Calculated properties

TASK on r2SCAN geometries run on bulk InP (F-43m) in which 3.7% of the phosphorus sites are occupied by sulfur (impurity density 7.3×10²⁰ cm⁻³), neutral dopants in a periodic supercell, lattice constants fixed at the undoped r2SCAN+rVV10 values, without SOC (remark: not checked against measurements; the band is ill-defined at some k-points) finished: doped-to-undoped band velocity ratio at the Fermi surface, corrected for supercell band folding = 0.98, retained spectral weight (unfolded band, Fermi surface) = 84 %, S-projected weight of the band at E_F = 6.2 %, contribution of the replaced host atom to the band at the Fermi surface before doping = 1.6 %